Calculated properties

Q: What does transition-state theory on rev-vdW-DF2//r²SCAN+rVV10 give for the reaction [C6H6N]* + MoO2Cl2 → Cl* + [C6H6N]MoO2Cl at a full inhibitor layer of aniline (bound by aniline + NH2* → C6H6N* + NH3; 3.8 per nm²) on aminated monoclinic HfO2(001), with 3.8 bridging NH2 and 3.8 bridging OH per nm² (1.06 nm² cell, gas at 10 Pa) (remark: not checked against measurements; an unconfirmed saddle; the slab has a lower form; with estimated vibrations)?
A: The Arrhenius parameter Ea for the rate constant from the adsorbed state at 400 °C is 1.15 eV, the log k (base 10, k in s⁻¹) for the surface reaction from the adsorbed state at 400 °C is 3.2, the log10 of the reverse rate constant in s⁻¹ at 400 °C is 7.2 and the log10 of the probability of reaction per gas-surface collision at 400 °C is -11.2.

Q: What does transition-state theory on optB88-vdW//r²SCAN+rVV10 give for the reaction C2F3O2* + H2 → CF3COOH + H* at a full inhibitor layer of CF3COOH (bound by CF3COOH + OH* → C2O2F3* + H2O; 3.4 per nm²) on amorphous SiO2 with 4.1 OH per nm² (1.45 nm² cell, gas at 10 Pa) (remark: r2SCAN+rVV10 missed its lab check on layers' densities and losses; one patch of a glass that a learned potential made; the slab has a lower form)?
A: The Arrhenius parameter Ea for the rate constant from the adsorbed state at 250 °C is 1.97 eV, the log k (base 10, k in s⁻¹) for the surface reaction from the adsorbed state at 250 °C is -9.4, the log10 of the reverse rate constant in s⁻¹ at 250 °C is 0.9, the Arrhenius-form activation energy for release of the gaseous product from the surface at 250 °C is 0.42 eV, the log10(k_des/s⁻¹) of the gaseous product at 250 °C is 13.0 and the log10 of the probability of reaction per gas-surface collision at 250 °C is -21.3.